Computed values

underdense amorphous InGaZnO4 of density 5.24 g/cm³, Zn atom (bonded to 5 O; 2.73 Å from the defect) at interstitial H (charge -1; as H on metal; nearest metals Ga at 1.5 Å, Zn at 2.7 Å, Ga at 2.8 Å, Ga at 3.0 Å and In at 3.0 Å)
functional: r2SCAN meta-GGA
remark: such values missed their lab check; a learned potential made the glass; usually not the lowest form at this charge
nuclear quadrupole coupling constant C_Q of ⁶⁷Zn: -20.7 MHz
quadrupole asymmetry parameter η: 0.84